Ta-Rh-Ru compound Ta₂RhRu (P4/mmm, #123) by GGA-PBEsol -> bulk resistivity × MFP, basal plane 6.021 10⁻¹⁶ Ω m², ρ0 × λ (∥ c) 8.034 10⁻¹⁶ Ω m², polycrystalline Poisson's ratio ν (Hill average) 0.379, longitudinal wave speed cL in a polycrystal 4.836 km s⁻¹, polycrystalline shear wave velocity 2.135 km s⁻¹, ΘD (elastic) 287.6 K
barium gold aluminum germanide BaAuAlGe₂ (I4mm, #107) by GGA-PBEsol -> bulk resistivity × MFP, basal plane 13.26 10⁻¹⁶ Ω m², ρ0 × λ (∥ c) 24.10 10⁻¹⁶ Ω m², polycrystalline Poisson's ratio ν (Hill average) 0.281, longitudinal wave speed cL in a polycrystal 3.994 km s⁻¹, polycrystalline shear wave velocity 2.205 km s⁻¹, ΘD (elastic) 260.7 K